Simulation summary

Within LDA, CaMg₂Al₂N₄ (Cm) is found to have a computed band gap of 2.30 eV.
Within TM, a nanosheet of Hf₂ZrS₄Se₂ is found to have an electron affinity of 5.06 eV.
A neutral S-on-Si antisite in Ba2SiS4 (P21/m) (28-atom cell) was studied in AM05, where its computed widest gap near the Fermi level equals 1.328 eV and its computed gap between filled and empty levels equals 1.328 eV.
Within r2SCAN+SOC, a neutral Pt-on-Si antisite (9-fold site) in Pt2NiSi4 (R-3m) (28-atom cell) is found to have a density of states within about 0.4 eV of the Fermi level of 0.338 states/eV per atom.
A neutral Co vacancy (site 6 of 7) in Co13Ni3 (Amm2) (32-atom cell, Ni-rich) was studied in PET-OMat-S (machine-learned potential), where its formation energy equals 1.69 eV.
Within r2SCAN+SOC, the (100) surface of LaPtRhGe2 (P4/nmm) (6.4 Å film) is found to have a surface energy of 1.38 J/m2.
Sn₂SSe₃ (P-1) was studied in r2SCAN+D3(BJ), where its formation energy equals -0.47 eV/atom.
a (010)-oriented TaNiP surface (Pnma) (7.1 Å thick film) was studied in HISS+SOC, where its computed band gap equals 0.00 eV.